First-principles data

fluorite-type germania by TPSS (remark: doubtful: it includes the strain energy of another functional's geometry) → energy difference ΔE with respect to the Pccn phase 403.0 meV atom⁻¹